First-principles data

Compound & Symmetry & expt. & Functional & Result \\
\hline
ordered ThSb$_{0.5}$P$_{0.5}$ & R-3m & - & PBEsol & density 9.27 g/cm³; energy above competing phases -9 meV/atom; states at Fermi level 0.42 per eV per atom \\
Ag$_{2}$HgSnTeS$_{3}$ & Cm & - & r2SCAN+rVV10 & density 6.05 g/cm³; energy above competing phases 49 meV/atom; cohesive energy 3.03 eV/atom \\
PrNiB$_{4}$ & I4/mmm & - & r²SCAN & density 6.28 g/cm³; energy above competing phases -2 meV/atom; states at Fermi level 0.31 per eV per atom \\
uzonite (tetraarsenic pentasulfide) & - & density 3.41 g/cm³ (uzonite, from X-ray cell) & r2SCAN+rVV10 & density 3.36 g/cm³; energy above competing phases 9 meV/atom; cohesive energy 3.23 eV/atom \\
Bi$_{24}$VSb$_{7}$Te$_{48}$ & P1 & - & r2SCAN+rVV10 & density 7.04 g/cm³; energy above competing phases 58 meV/atom; cohesive energy 2.76 eV/atom \\
CuPt-ordered In$_{0.5}$Ga$_{0.5}$P & - & - & r²SCAN & density 4.46 g/cm³; energy above competing phases 41 meV/atom; cohesive energy 3.41 eV/atom \\
Pt2Bi3Sb & P21 & - & r²SCAN & density 12.53 g/cm³; energy above competing phases 16 meV/atom; cohesive energy 3.76 eV/atom; states at Fermi level 0.25 per eV per atom \\
Ga11O15N & P1 & - & r²SCAN & density 6.07 g/cm³; energy above competing phases 43 meV/atom; cohesive energy 4.85 eV/atom \\
KGa$_{3}$ & I-4m2 & - & r2SCAN+rVV10 & density 4.40 g/cm³; energy above competing phases -10 meV/atom; cohesive energy 2.73 eV/atom \\
Cu2MgSnS4 & Pmn21 & - & r²SCAN & density 4.01 g/cm³; energy above competing phases 22 meV/atom; cohesive energy 3.80 eV/atom \\
Y2CuO4 & Cmce & - & r²SCAN & density 5.80 g/cm³; energy above competing phases 19 meV/atom; cohesive energy 6.32 eV/atom \\
PbSc$_{2}$S$_{4}$ & Pnma & PbSc2S4 (orthorhombic): density 4.711 g/cm³ (X-ray density) & r2SCAN+rVV10 & density 4.71 g/cm³; energy above competing phases -14 meV/atom; cohesive energy 5.18 eV/atom \\
TlLaTe$_{4}$ & P4/nbm & - & r2SCAN+rVV10 & density 6.79 g/cm³; energy above competing phases 23 meV/atom; cohesive energy 3.67 eV/atom \\
Ac5SnTe4 & I4/m & - & r²SCAN & density 7.62 g/cm³; energy above competing phases -1 meV/atom; cohesive energy 4.65 eV/atom; states at Fermi level 0.49 per eV per atom \\
Pd$_{7}$InGe$_{2}$ & I4/mmm & - & r²SCAN & density 10.31 g/cm³; energy above competing phases 15 meV/atom; cohesive energy 4.39 eV/atom; states at Fermi level 0.30 per eV per atom \\
MnF2 & Fm-3m & MnF2 (P42/mnm): cohesive energy 294.8 kcal/mol; MnF2 (rutile, P42/mnm): density 3.922 g/cm³ (298 K, pycnometry) & r²SCAN & density 4.50 g/cm³; cohesive energy 4.52 eV/atom \\